{"formula": "amorphous In-Zn oxide (In:Zn = 2:1)", "case": "In atom (bonded to 5 O; to 6 O without the defect; 3.93 Å from the defect) at an O vacancy (charge +2; the missing O was bonded to 4 In and 1 Zn; nearest metals In at 2.3 Å, In at 2.3 Å, Zn at 2.4 Å, In at 2.4 Å and In at 2.5 Å)", "xc": "HSE06 on r2SCAN geometries", "remark": "such values missed their lab check, which had only other elements; a learned potential made the glass", "C_Q(¹¹⁵In) [MHz]": -158}
{"formula": "amorphous In-Zn oxide (In:Zn = 5:1)", "case": "In atom (bonded to 5 O at 2.10 to 2.14 Å), defect-free, quenched sample 7", "xc": "HSE06 on r2SCAN geometries", "remark": "such values missed their lab check, which had only other elements; a learned potential made the glass", "C_Q(¹¹⁵In) [MHz]": 296}